Calculated properties

According to r2SCAN+rVV10, a top Zr atom (originally bonded to already come out onto the surface, 6.4 Å from its site, and has 6 F) carrying 2 HCOO (the surface has 2 F fewer) on fluorinated m-ZrO₂(1̄11) with 18.0 F/nm² (restructured surface, 1.33 nm² supercell) (remark: includes a rearrangement of the surface; the surface has many rebuilt forms, and lower ones may exist; the surface is metastable, as it has a lower form) has a Bader charge of the Zr atom of 2.82 e, a total Bader charge of the ligands of -1.29 e, an outward displacement of the Zr atom of -1.30 Å, a length of the Zr atom's shortest bond to the surface of 2.15 Å and a number of the Zr atom's remaining bonds to the surface of 4.